Calculated properties

[LDA] Ca5Y3S8 (space group R-3m), Hf substituting for Ca (site 1 of 3), 1 in 10 (remark: doubtful: it includes the strain energy of another functional's geometry): energy of substitution = 2.2 eV
[r²SCAN] LaCu2Zn4 (space group I4/mmm), Y substituting for La, 1 in 4: energy of substitution = -0.3 eV